| Formula | Symmetry | System | Method | Result |
|---|---|---|---|---|
| 4H-silicon carbide | P63mc | O–H complex (O_i–H_i), 4H host, defect with charge +1 and Cs point-group symmetry | r²SCAN | hydrogen–carbon bond distance in the defect center 1.089 angstrom; oxygen–carbon bond distance in the defect center 1.417 angstrom; net spin magnetic moment 0 μ_B |
| carbon | Fd-3m | H–B complex (H_i–B_C), charge state 0, C1 symmetry, close to Cs | HSE06 at r2SCAN's lattice | hydrogen–carbon bond distance in the defect center 1.133 angstrom; boron–hydrogen bond distance in the defect center 1.196 angstrom |